Computed values

crystal; space group; theory; remark; ΔHf [eV per atom]; expt.
CuFeF4; Cmmm; rSCAN; doubtful: it includes the strain energy of another functional's geometry; -2.16; -
C7Si5; Cm; r²SCAN; -; 0.39; -
SnMoS₄; Imma, #74; RPBE; doubtful: it includes the strain energy of another functional's geometry; -0.33; -
In₃PAsBi; Pm, #6; rSCAN; doubtful: it includes the strain energy of another functional's geometry; -0.20; -
Zr₅TiN₆; P3̄m1, #164; PBE; -; -1.74; -
CrTaN2; P4/mmm; PBE; -; -0.72; -
InAlO3; Cm; RPBE; doubtful: it includes the strain energy of another functional's geometry; -1.92; -
Ni₃Ag₂CuSn₂; Pm, #6; MACE-MPA-0 (machine-learned potential); -; -0.03; -
Pb₂CrN₂; I4/mmm, #139; rev-vdW-DF2; -; 0.53; -
TaWCr₂P₄; Amm2, #38; r²SCAN; -; -0.49; -
GaVC₂; P6₃mc, #186; PBE; doubtful; 0.42; -
NaLiLu2O4; I-4m2; MACE-MPA-0 (machine-learned potential); -; -3.08; -
Hf3Mo3C2N4; P3m1; optB86b-vdW; -; -0.82; -
cubic scandium nitride; -; MACE-MPA-0 (machine-learned potential); -; -1.96; formation enthalpy -68 kcal/mol (298 K)
ordered In₀.₂₅Al₀.₇₅N; Cm, #8; LDA; doubtful: it includes the strain energy of another functional's geometry; -1.24; -
GaAlSb2; R3m; LDA; doubtful: it includes the strain energy of another functional's geometry; -0.12; -
FeB-type titanium monosilicide; Pnma, #62; MS2; doubtful: it includes the strain energy of another functional's geometry; -0.68; formation enthalpy -159 kJ/mol
ordered Hf₀.₂₅Zr₀.₂₅Ti₀.₅Re₂; P3m1, #156; PBE; -; -0.29; -
ordered W₀.₅Mo₀.₅Te₂; Pmn2₁, #31; PET-OMat-S (machine-learned potential); doubtful: it includes the strain energy of another functional's geometry; -0.15; -
GST (Ge₂Sb₂Te₅); Cm, #8; r²SCAN; -; -0.04; Ge2Sb2Te5 (layered tetradymite-like, P-3m1): formation enthalpy -96.16 kJ/mol (298 K, silver-saturated, extrapolated from 455-505 K, EMF of galvanic cells)
Sr2HfTiO6; Pmm2; PBEsol; doubtful; -3.29; -
TaNbO₅; Pmm2, #25; PBEsol; -; -2.83; -
GeSiO3; Amm2; MACE-MPA-0 (machine-learned potential); -; -2.03; -
GaAl₅P₅Sb; Cm, #8; LDA; doubtful: it includes the strain energy of another functional's geometry; -0.46; -